Calculated properties

anti-Ruddlesden–Popper Ca₄Bi₂O was studied in DD-RSH-CAM with spin-orbit coupling, where its calculated DD-RSH-CAM minimum direct gap minus fundamental gap equals 0.33 eV.